Simulation summary

| formula | case | theory | remark | result |
|---|---|---|---|---|
| reaction of adsorbed Ir(CH2CHCH2)3 with adsorbed O to give adsorbed Ir(CH2CHCH2)2(CH2CCH2) and adsorbed OH on Ir(211) pre-covered with 7.7 O atoms per nm² | periodic surface cell of 1.82 square nanometres | harmonic transition-state theory on rev-vdW-DF2 | this method missed its lab check on clean surfaces' barriers; the surface itself rearranges; the layer rearranges into a higher form than its reference, and a lower one may exist; may be too fast, as any rise to the separated fragments isn't counted | log10 of the forward rate constant in s⁻¹ (200 °C, per site at unit coverages) 3.7; log10 of the forward rate constant in s⁻¹ (300 °C, per site at unit coverages) 5.0; log10 of the forward rate constant in s⁻¹ (400 °C, per site at unit coverages) 5.9 |
| the reaction Ru(CO)2* → Ru(CO)* + CO* on Ru(0001) | - | harmonic transition-state theory on RPBE//rev-vdW-DF2 | a ligand is bound by another atom than usual | log10 of the forward rate constant in s⁻¹ (200 °C) 12.1; log10 of the forward rate constant in s⁻¹ (300 °C) 12.4; log10 of the forward rate constant in s⁻¹ (400 °C) 12.6 |
| Al(CH3)2(ads) → Al(CH3)(ads) + CH3(ads) on Al-terminated ZrAl3-type ZrAl3(110) | - | harmonic transition-state theory on optB88-vdW//rev-vdW-DF2 | the same calculation in rev-vdW-DF2 missed its lab check on barriers | log10 of the forward rate constant in s⁻¹ (200 °C) 12.7; log10 of the forward rate constant in s⁻¹ (300 °C) 12.7; log10 of the forward rate constant in s⁻¹ (400 °C) 12.7; log10 of the backward rate constant in s⁻¹ (300 °C, per site at unit coverages) 10.8 |
| reaction HfCp2Cl2* + SiI3* → HfCp2Cl* + SiClI3* on Si-terminated HfSi(210) (axes b < c < a) | - | harmonic transition-state theory on RPBE//rev-vdW-DF2 | an adsorbate has partly split; only an estimate, as no saddle converged | log10 of the forward rate constant in s⁻¹ (200 °C, per site at unit coverages) -5.3; log10 of the forward rate constant in s⁻¹ (300 °C, per site at unit coverages) -2.1; log10 of the forward rate constant in s⁻¹ (400 °C, per site at unit coverages) 0.1 |
| CH3OH* → CH2OH* + H* on Rh(211) precovered with 2.8 CH2CHCH2/nm² | periodic surface cell of 1.07 square nanometres | harmonic transition-state theory on r2SCAN+rVV10//rev-vdW-DF2 | the same calculation in rev-vdW-DF2 missed its lab check on clean surfaces' barriers; the slab's lower magnetic state isn't used | log10 of the forward rate constant in s⁻¹ (200 °C) 6.5; log10 of the forward rate constant in s⁻¹ (300 °C) 7.6; log10 of the forward rate constant in s⁻¹ (400 °C) 8.3; log10 of the backward rate constant in s⁻¹ (300 °C, per site at unit coverages) 6.2 |
| rearrangement of Hf(NH)F4* into Hf(HF)NF3* on the Hf/N termination of HfN(100) | - | harmonic transition-state theory on rev-vdW-DF2 | this method missed its lab check on barriers; no saddle, and the path may rise further | log10 of the forward rate constant in s⁻¹ (200 °C) -22.5; log10 of the forward rate constant in s⁻¹ (300 °C) -16.1; log10 of the forward rate constant in s⁻¹ (400 °C) -11.5; log10 of the backward rate constant in s⁻¹ (300 °C) 7.6 |
| elimination of one CH3CH(CH2)CH3 ligand from surface-bound Al(CH3CH(CH2)CH3)2(ethylcyclopentadienyl), leaving Al(CH3CH(CH2)CH3)(ethylcyclopentadienyl)* and CH3CH(CH2)CH3* on the Al/Ru-terminated (110) face of RuAl | - | harmonic transition-state theory on optB88-vdW//rev-vdW-DF2 | the same calculation in rev-vdW-DF2 missed its lab check on barriers; an adsorbate's ring lies on the surface, and has nearly left its metal | log10 of the forward rate constant in s⁻¹ (200 °C) 10.0; log10 of the forward rate constant in s⁻¹ (300 °C) 10.6; log10 of the forward rate constant in s⁻¹ (400 °C) 11.1; log10 of the backward rate constant in s⁻¹ (300 °C, per site at unit coverages) 8.4 |
| reaction Cu(Cp)* + H* → Cu* + CpH* on Al/Cu-terminated θ-CuAl2(101) | - | harmonic transition-state theory on r2SCAN+rVV10//rev-vdW-DF2 | the same calculation in rev-vdW-DF2 missed its lab check on barriers; the saddle is only one stage's, and another may be higher; DFT didn't follow the whole path | log10 of the forward rate constant in s⁻¹ (200 °C, per site at unit coverages) 1.3; log10 of the forward rate constant in s⁻¹ (300 °C, per site at unit coverages) 3.4; log10 of the forward rate constant in s⁻¹ (400 °C, per site at unit coverages) 4.9; log10 of the backward rate constant in s⁻¹ (300 °C, per site at unit coverages) 10.8 |
| reaction Ni(Me-amd)2* → Ni(Me-amd)* + Me-amd* on Al/Ni-terminated NiAl(110) precovered with 5.5 C2H5 per nm² | 1.64 nm² cell, Me-amd: N,N'-dimethylacetamidinate | harmonic transition-state theory on RPBE//rev-vdW-DF2 | the layer rearranges into a lower form than its reference; the barrier may be far too high, as the path may not begin at the reactant's lowest pose; counts from the reactant's rearranged layer; the top may be too high, as its layer is in a higher form than the reactant's; the search may have missed a lower arrangement of the layer; the barrier may be far too high, as the top wasn't joined to the reactant; getting through the layer probably has a higher barrier; no saddle, as the path falls straight to the products; may be too fast, as any rise to the separated fragments isn't counted; the reactant is unbound in this method, so this means little | log10 of the forward rate constant in s⁻¹ (200 °C) -37.3; log10 of the forward rate constant in s⁻¹ (300 °C) -29.5; log10 of the forward rate constant in s⁻¹ (400 °C) -24.0 |
| CO2* → CO* + O* on Mo(321) precovered with 9.0 × 10¹⁴ CO cm⁻² | periodic surface cell of 1.11 square nanometres | harmonic transition-state theory on r2SCAN+rVV10//rev-vdW-DF2 | the same calculation in rev-vdW-DF2 missed its lab check on clean surfaces' barriers; the layer rearranges into a higher form than its reference, and a lower one may exist; the layer has a lower arrangement that the search missed; the barrier may be far too high, as the path may not begin at the reactant's lowest pose; the search may have missed a lower arrangement of the layer | log10 of the forward rate constant in s⁻¹ (200 °C) 7.0; log10 of the forward rate constant in s⁻¹ (300 °C) 8.2; log10 of the forward rate constant in s⁻¹ (400 °C) 9.1 |
| the reaction CH3CH2OH* + F* → CH3CH2O* + HF* on Pt(111) | - | harmonic transition-state theory on r2SCAN+rVV10//rev-vdW-DF2 | the same calculation in rev-vdW-DF2 missed its lab check on barriers; a lower minimum lies just before the saddle | log10 of the forward rate constant in s⁻¹ (200 °C, per site at unit coverages) 13.0; log10 of the forward rate constant in s⁻¹ (300 °C, per site at unit coverages) 13.1; log10 of the forward rate constant in s⁻¹ (400 °C, per site at unit coverages) 13.1 |
| SiCl4* → SiCl3* + Cl* on NiSi(111) (Ni/Si-terminated) with 1.3 nm⁻² of preadsorbed N,N'-diisopropylacetamidinate | 1.54 nm² cell, iPr-amd: N,N'-diisopropylacetamidinate | harmonic transition-state theory on rev-vdW-DF2 | this method missed its lab check on clean surfaces' barriers; DFT didn't follow the whole path; may be too fast, as any rise to the separated fragments isn't counted | log10 of the forward rate constant in s⁻¹ (200 °C) 6.5; log10 of the forward rate constant in s⁻¹ (300 °C) 7.4; log10 of the forward rate constant in s⁻¹ (400 °C) 8.1; log10 of the reaction probability per collision from the gas (300 °C, if the layer doesn't block it) -4.5 |
| reaction AlCl* + H* → Al* + HCl* on Al/Cu-terminated η2-CuAl(001) (axes b < c < a) | - | harmonic transition-state theory on optB88-vdW//rev-vdW-DF2 | the same calculation in rev-vdW-DF2 missed its lab check on barriers | log10 of the forward rate constant in s⁻¹ (200 °C, per site at unit coverages) -6.8; log10 of the forward rate constant in s⁻¹ (300 °C, per site at unit coverages) -3.3; log10 of the forward rate constant in s⁻¹ (400 °C, per site at unit coverages) -0.8; log10 of the backward rate constant in s⁻¹ (300 °C, per site at unit coverages) 10.5 |
| cleavage of Nb(CH3)3Cl2* into Nb(CH3)3Cl* + Cl* on a NbSi2(10-12) slab terminated by Si and pre-covered by 6.5 CH3 per nm² | periodic surface cell of 1.53 square nanometres | harmonic transition-state theory on r2SCAN+rVV10//rev-vdW-DF2 | the same calculation in rev-vdW-DF2 missed its lab check on clean surfaces' barriers; the surface itself rearranges; the barrier may be far too high, as the path may not begin at the reactant's lowest pose; the layer rearranges into a higher form than its reference, and a lower one may exist; may include a further rebuilding of the surface; no saddle was found on the path; may be too fast, as any rise to the separated fragments isn't counted | log10 of the forward rate constant in s⁻¹ (200 °C) -11.6; log10 of the forward rate constant in s⁻¹ (300 °C) -8.0; log10 of the forward rate constant in s⁻¹ (400 °C) -5.4 |
| reaction Si2H6* → 2 SiH3* on Si-terminated PtSi(011) (axes b < a < c) precovered with 3.8 CH3 per nm² | periodic surface cell of 1.58 square nanometres | harmonic transition-state theory on RPBE//rev-vdW-DF2 | the reactant is unbound in this method, so this means little | log10 of the forward rate constant in s⁻¹ (200 °C) 2.5; log10 of the forward rate constant in s⁻¹ (300 °C) 4.1; log10 of the forward rate constant in s⁻¹ (400 °C) 5.3 |
| elementary step *Ti(CH3)Cl3 → *Ti(CH3)Cl2 + *Cl on the Si/Ti-terminated (131) facet of TiSi2 (C54 structure, a < b < c) | - | harmonic transition-state theory on rev-vdW-DF2 | this method missed its lab check on barriers; the barrier may be too low, as DFT didn't follow the whole path; it probably has a faster way to split | log10 of the forward rate constant in s⁻¹ (200 °C) 11.1; log10 of the forward rate constant in s⁻¹ (300 °C) 11.4; log10 of the forward rate constant in s⁻¹ (400 °C) 11.6; log10 of the backward rate constant in s⁻¹ (300 °C, per site at unit coverages) 2.1; log10 of the reaction probability per collision from the gas (300 °C) 0.0 |
| the reaction Si3H8* → SiH3SiH2SiH2* + H* on Si-terminated Mo3Si(110) precovered with 8.9 Si per nm² | 1.35 nm² cell | harmonic transition-state theory on rev-vdW-DF2 | this method missed its lab check on clean surfaces' barriers | log10 of the forward rate constant in s⁻¹ (200 °C) 7.2; log10 of the forward rate constant in s⁻¹ (300 °C) 7.8; log10 of the forward rate constant in s⁻¹ (400 °C) 8.3; log10 of the backward rate constant in s⁻¹ (300 °C, per site at unit coverages) 1.6; log10 of the reaction probability per collision from the gas (300 °C) -3.6 |
| the reaction N(CH3)2* → CH3NCH2* + H* on Mo/Si-terminated tetragonal MoSi2(110) | - | harmonic transition-state theory on optB88-vdW//rev-vdW-DF2 | the same calculation in rev-vdW-DF2 missed its lab check on barriers | log10 of the forward rate constant in s⁻¹ (200 °C) 3.2; log10 of the forward rate constant in s⁻¹ (300 °C) 4.7; log10 of the forward rate constant in s⁻¹ (400 °C) 5.8; log10 of the backward rate constant in s⁻¹ (300 °C, per site at unit coverages) 2.5 |